rev-vdW-DF2 predicts that Ca4Sb2S (I4/mmm) has a theoretical electronic band gap of 0.8 eV.
HSE06+D3(BJ) predicts that MoNbTaZrS8 (Pmm2) has a theoretical electronic band gap of 0.0 eV.
HSE predicts that SnNiIr2 (P4/mmm) has a theoretical electronic band gap of 0.0 eV.
HSE predicts that CaPt6B2 (P6/mmm) (at 4.5 GPa) has a theoretical electronic band gap of 0.0 eV.
HSE06+D3(BJ) predicts that C6Br3Cl3 (C2/c) has a theoretical electronic band gap of 3.7 eV.
HSE predicts that WMoSi4 (P4/nmm) (biaxial ε∥ = +1%, (001) plane) has a theoretical electronic band gap of 0.0 eV.
DFT-LDA gives PtRu5W2 (Amm2) a theoretical electronic band gap of 0.0 eV.
evGW0@r2SCAN gives Ge2Sb2Se5 (Cm) (uniaxial strain ∥ [100]: +1.5%, transverse dimensions constant) (remark: doubtful) a theoretical electronic band gap of 0.2 eV.